Calculated properties

r2SCAN+rVV10 predicts that Re_{Bi} in rhombohedral dibismuth tritelluride has a nearest-neighbour Re–Te distance, charge state +1 of 2.75 Å, an off-center displacement of Re (charge state +1) of 0.25 Å, a nearest-neighbour Re–Te distance, charge state 0 of 2.73 Å and an off-center displacement of Re (charge state 0) of 0.26 Å. r2SCAN+rVV10 predicts that Re on Mg's site in Mg3CdTe4 in P-43m (an ordered alloy) (remark: this charge state isn't settled) has a nearest-neighbour Re–Te distance, charge state +3 of 2.58 Å, an off-center displacement of Re (charge state +3) of 0.02 Å, a nearest-neighbour Re–Te distance, charge state +2 of 2.60 Å, an off-center displacement of Re (charge state +2) of 0.01 Å, a nearest-neighbour Re–Te distance, charge state +1 of 2.62 Å and an off-center displacement of Re (charge state +1) of 0.01 Å.